Simulation summary

compound; system; method; remark; result
AlN(0001) with 3/4 ML NH2 and 1/4 ML NH3 on the top-layer Al atoms; reaction N-H* + Ru(dmbd)(CO)3 → N-Ru(CO)3(dmbd·H)* (Ru(dmbd)(CO)3 = tricarbonyl(2,3-dimethylbutadiene)ruthenium), 1.00 nm² surface unit cell; r²SCAN+rVV10; "includes a surface proton's move; the polar slab has an unscreened field"; "H–C bond length of the newly formed bond in the product 1.17 Å; Ru–N bond length of the newly formed bond in the product 2.31 Å"
amorphous WO3 with 4.1 × 10¹⁴ OH/cm² (model of W native oxide); reaction O-H* + Ru(PhEt)(Et-chd) → O-Ru(Et-chd)(PhEt·H)* (Ru(PhEt)(Et-chd) = (1-ethyl-1,4-cyclohexadiene)(ethylbenzene)ruthenium), 1.46 nm² surface unit cell; r²SCAN+rVV10; "one patch of a glass that a learned potential made; the path runs on past a lower product"; "H–C bond length of the newly formed bond in the product 1.09 Å; Ru–O bond length of the newly formed bond in the product 2.22 Å"
otherwise H-saturated 4H-SiC(11-20); "reaction PH2* → PH* + H* (decomposition of an adsorbed fragment; the group's H moves to a surface C atom that is bonded to its site) at two bonded surface atoms (Si-PH2 and bare C), surface cell area 1.07 nm²"; r²SCAN+rVV10; -; length of the newly formed H-C bond in the product 1.10 Å
hydroxylated m-ZrO2(-111) slab carrying 4.5 bridging OH per nm²; reaction O-H* + Ru(PhEt)(Et-chd) → O-Ru(Et-chd)(PhEt·H)* (Ru(PhEt)(Et-chd) = (1-ethyl-1,4-cyclohexadiene)(ethylbenzene)ruthenium), 1.33 nm² surface unit cell; r²SCAN+rVV10; -; "H–C bond length of the newly formed bond in the product 1.18 Å; Ru–O bond length of the newly formed bond in the product 2.22 Å"
a-Al2O3 with a surface OH coverage of 7.2 per nm²; reaction O-H* + IiPr → O* and (IiPr·H)* (IiPr = 1,3-diisopropylimidazol-2-ylidene), 2.22 nm² surface unit cell; r²SCAN+rVV10; "one patch of a glass that a learned potential made; the path is probably at a poor site; the slab has a lower form"; H–C bond length of the newly formed bond in the product 1.11 Å
model SiOCH: methylated a-SiO2, 2.8 Si-CH3 nm⁻², 1.4 OH nm⁻²; reaction O-H* + Ru(cymene)(chd) → O-Ru(chd)(cymene·H)* (Ru(cymene)(chd) = (1,3-cyclohexadiene)(p-cymene)ruthenium), 1.45 nm² surface unit cell; r²SCAN+rVV10; "one patch of a glass that a learned potential made; the slab may have a lower form"; "H–C bond length of the newly formed bond in the product 1.09 Å; Ru–O bond length of the newly formed bond in the product 2.09 Å"
amorphous Ta2O5 with 4.7 OH per nm²; reaction O-H* + Mo(cht)(CO)3 → O-Mo(CO)3(cht·H)* (Mo(cht)(CO)3 = tricarbonyl(cycloheptatriene)molybdenum), 1.27 nm² cell; r²SCAN+rVV10; "one patch of a glass that a learned potential made; the slab has a lower form"; "H–C bond length of the newly formed bond in the product 1.09 Å; Mo–O bond length of the newly formed bond in the product 2.08 Å"
β-phase Si3N4(0001) covered by 6.0 OH and 6.0 NH per nm²; reaction O-H* + Ru(dmbd)(CO)3 → O-Ru(CO)3(dmbd·H)* (Ru(dmbd)(CO)3 = tricarbonyl(2,3-dimethylbutadiene)ruthenium), 1.50 nm² surface unit cell; r²SCAN+rVV10; the slab has a lower form; "H–C bond length of the newly formed bond in the product 1.08 Å; Ru–O bond length of the newly formed bond in the product 2.16 Å"
Cu2O(100) with 5.6×10¹⁴ cm⁻² bridging OH (copper native oxide model); reaction O-H* + Ru(C6H6)(chd) → O-Ru(C6H6)(chd·H)* (Ru(C6H6)(chd) = (benzene)(1,3-cyclohexadiene)ruthenium), 1.43 nm² surface unit cell; r²SCAN+rVV10; -; "H–C bond length of the newly formed bond in the product 1.10 Å; Ru–O bond length of the newly formed bond in the product 2.14 Å"